{"compound": "Sb4SeTe5", "space_group": "Cm", "system": "neutral tellurium vacancy (V(Te)) (site 1 of 5), supercell size: 30 atoms", "method": "M06", "calculated largest gap near E_F [eV]": 0.985, "calculated HOMO-LUMO energy gap ΔE_HL [eV]": 0.985}
{"compound": "trigonal LiNbO3", "system": "copper-for-lithium substitution (Cu(Li)), 1 out of 8", "method": "r²SCAN", "remark": "doubtful: a label or description may not fit the structure that was computed", "average bond length at the dopant site (6 nearest neighbors) [Å]": 2.386}
{"compound": "Mo2SeTe3", "space_group": "Cm", "method": "r2SCAN+rVV10", "formation energy from the elements [eV per atom]": -0.40}
{"compound": "Pd4Pt4Sn", "space_group": "I4/mmm", "method": "SevenNet-l3i5 (machine-learned potential)", "average volume per atom [Å³/atom]": 16.1}
{"compound": "NaSe (11-20)", "space_group": "P63/mmc", "system": "film 11.6 angstroms in thickness", "method": "GGA-PBEsol", "E_surf [J m-2]": 0.37}
{"compound": "TiV2", "system": "(10-10)-oriented slab, thickness ~13 Å, Zn replacing the outermost V atoms", "method": "GGA-PBEsol", "mean distance to the closest neighbouring atom [Å]": 2.539, "vertical height h between the lowest and highest atoms [Å]": 11.88, "minimum distance d_min from a substitution site to any atom in the rest of the slab [Å]": 2.595}
{"compound": "CoNiInSb (100)", "space_group": "P21", "system": "film 9.7 angstroms in thickness", "method": "HSE", "D(E) averaged from about 0.2 eV below to about 0.2 eV above E_F [states/eV per atom]": 0.387}
{"compound": "CaBiO2I", "space_group": "Cmcm", "system": "S substituting for O, 1 in 12", "method": "HSE", "remark": "doubtful: it includes the strain energy of another functional's geometry", "substitution energy [eV]": 3.08}
{"compound": "Au5In (110)", "space_group": "P2/m", "system": "film 5.7 angstroms in thickness", "method": "r²SCAN", "remark": "doubtful: the cells may differ in a second way, such as a distortion that only some of them made, so their differences needn't come from the stated change", "mean distance to the closest neighbouring atom [Å]": 2.698, "separation of the film's two opposite outermost atomic planes [Å]": 4.170, "minimum interatomic distance [Å]": 2.691}
{"compound": "ZrTa2MoSi2", "space_group": "Fmm2", "method": "MS-PBEl", "D(E) averaged from about 0.4 eV below to about 0.4 eV above E_F [states/eV per atom]": 0.664}
{"compound": "MgSc5Zn4 (101)", "space_group": "P4/mmm", "system": "film 9.7 angstroms in thickness", "method": "GGA-PBEsol", "E_surf [J m-2]": 1.53}
{"compound": "CaF2-type NiSi2", "system": "beryllium-for-nickel substitution (Be(Ni)), 1 out of 8", "method": "GGA-PBEsol", "substitution energy [eV]": 2.11}
{"compound": "TaPd", "space_group": "P4/nmm", "system": "calcium-for-palladium substitution (Ca(Pd)), 1 out of 16", "method": "r2SCAN+SOC", "remark": "doubtful: it includes the strain energy of another functional's geometry", "substitution energy [eV]": 3.16}
{"compound": "Nb8RuAl3C4", "space_group": "Imm2", "system": "tantalum-for-niobium substitution (Ta(Nb)) (site 3 of 4), 6.25% Ta substitution", "method": "TASK", "D(E) averaged from about 0.4 eV below to about 0.4 eV above E_F [states/eV per atom]": 0.362}
{"compound": "SnI2", "space_group": "C2/m", "system": "2D slab, 1-layer slab", "method": "rVV10", "cleaving energy [J m-2]": 0.23}
{"compound": "AgCu4Al3", "space_group": "P3m1", "method": "SevenNet-0 (machine-learned potential)", "average volume per atom [Å³/atom]": 14.2}